compound, system, theory, effective coordination number of Gd, mean bond length of Gd [Å], effective coordination number of Hf, mean bond length of Hf [Å], effective coordination number of Zr, mean bond length of Zr [Å]
polar orthorhombic (Pca21) Hf0.5Zr0.5O2 with Gd on 6.25% of the cation sites and compensating vacancies on 1.56% of the O sites, "(001) film at +2% biaxial strain, one quasi-random Hf15Zr15Gd2O63 cell", r2SCAN+rVV10, 6.4, 2.311, 6.6, 2.142, 6.4, 2.151